Calculated properties

DD-RSH-CAM gives Rh_Mo in 3R-MoS2 (remark: less sure for a partly filled d or f shell) an E(+/0) - E_VBM of 0.23 eV, an E_CBM - E(+/0) of 1.09 eV, an E(0/-) - E_VBM of 0.62 eV and an E_CBM - E(0/-) of 0.70 eV.
r2SCAN gives an interstitial Ni atom in phosphosilicate glass with P/Si ratio 1/8 (cell average, taking the minimum-energy configuration from each cell) (remark: not checked against measurements; the glass is a bond-switching model) an E(2+/+) - E_VBM of 1.56 eV, an E(+/0) - E_VBM of 3.36 eV and an E(0/-) - E_VBM of 3.97 eV.
HSE06 gives Mo_Ti in tetragonal TiSrO3 (I4/mcm) (net magnetization 1 μB (q = +1), 2 μB (q = 0)) (remark: depends on the cell's size; may include a distortion of the host itself) an E(+/0) - E_VBM of 2.79 eV and an E_CBM - E(+/0) of 0.57 eV.
DD-r²SCAN gives the (V_Si + H_i) complex in β-Si3N4 (P63/m) (total magnetic moment 0 μB for q = +1 and 1 μB for q = 0, metastable configuration at q = 0) (remark: the same atoms are lower as another defect) an E(+/0) - E_VBM of 2.02 eV and an E_CBM - E(+/0) of 4.93 eV.
DD-r²SCAN predicts that the (P_Si + V_Si) complex in α-quartz SiO2 (minimum-energy configuration at every charge state) (remark: depends on the cell's size; not checked against measurements) has an E(+/0) - E_VBM of 4.33 eV, a ∂(ε(+1/0) − E_VBM)/∂P of 34 meV/GPa and a pressure coefficient of the depth of the (+1/0) charge transition level below the conduction band edge of 95 meV/GPa.
DD-r²SCAN gives the (Sn_C + H_i) complex in diamond (C) (net magnetization 0 μB (q = +1), 1 μB (q = 0)) (remark: the pair isn't bound at some charges) an E(+/0) - E_VBM of 2.78 eV and an E_CBM - E(+/0) of 2.81 eV.
r2SCAN gives H_i in zinc-blende ZnSe (F-43m) (net magnetization 1 μB (q = 0), 0 μB (q = -1)) (remark: one charge is never the lowest (negative U); this method missed its lab check) an E(0/-) - E_VBM of 0.83 eV and an E_CBM - E(0/-) of 1.05 eV.
G₀W₀@r²SCAN + r²SCAN relaxation energies gives Pd_i in ordered In0.125Al0.875N (Cm) (alloy with ordered site occupancies) (remark: a lower state may be missing; less sure for a partly filled d or f shell; the host's gap may be too narrow; not converged with the cell's size; not checked against measurements) an E(+/0) - E_VBM of 1.69 eV.
DD-r²SCAN gives Fe on Ga's site next to a vacancy of N in wurtzite GaN (P63mc) (net spin 4 μB at charge +2 and 5 μB at charge +1) an E(2+/+) - E_VBM of 0.97 eV and an E_CBM - E(2+/+) of 2.72 eV.
DD-RSH-CAM gives Nb_Al in ordered AlSb0.75As0.25 (P-43m) (alloy with ordered site occupancies) (remark: spin-orbit coupling matters here, and is left out; less sure for a partly filled d or f shell) an E(+/0) - E_VBM of 0.15 eV and an E_CBM - E(+/0) of 1.33 eV.
r²SCAN+rVV10 with HSE06 band edges gives N_Te in α-GeTe (R3m) (remark: spin-orbit coupling matters here, and is left out; this method missed its lab check) an E(-/3-) - E_VBM of 0.37 eV and an E_CBM - E(-/3-) of 0.35 eV.
HISS predicts that V_B in c-BN (net magnetization 2 μB (q = -1), 1 μB (q = -2)) (remark: this method missed its lab check) has an E(-/2-) - E_VBM of 3.22 eV and an E_CBM - E(-/2-) of 3.43 eV.
r²SCAN+rVV10 with HSE06 band edges predicts that P on Ga's site in GaAlSb2 (P-4m2) (an ordered alloy) (remark: a charge may not be stable; spin-orbit coupling matters here, and is left out) has an E(2+/+) - E_VBM of 0.25 eV and an E_CBM - E(2+/+) of 0.84 eV.
r²SCAN with HSE06 band edges predicts that Ni on Si's site in ZrSiO4 (I41/amd) (remark: less sure for a partly filled d or f shell; the carriers may be the host's own; a charge may not be stable; the host's gap may be too narrow; this method missed its lab check) has an E(2-/3-) - E_VBM of 6.04 eV and an E_CBM - E(2-/3-) of 0.41 eV.
r2SCAN predicts that Au_Ga in zinc-blende GaAs (F-43m) (minimum-energy configuration at every charge state) (remark: the spin is unsure) has an E(0/-) - E_VBM of 0.28 eV, a ∂(ε(0/-1) − E_VBM)/∂P of 1 meV/GPa and a pressure coefficient of the depth of the (0/-1) charge transition level below the conduction band edge of 109 meV/GPa. Experiment gives GaAs (F-43m) a defect level above the valence band of 0.4 eV (for Au, acceptor, Hall effect).
DD-RSH-CAM gives Cr_i in rhombohedral YOF (remark: a lower state may be missing; less sure for a partly filled d or f shell; the carriers may be the host's own; a charge may not be stable; the host's gap may be too wide; this method missed its lab check) an E(4+/3+) - E_VBM of 1.12 eV, an E_CBM - E(4+/3+) of 7.40 eV, an E(-/2-) - E_VBM of 7.62 eV and an E_CBM - E(-/2-) of 0.90 eV.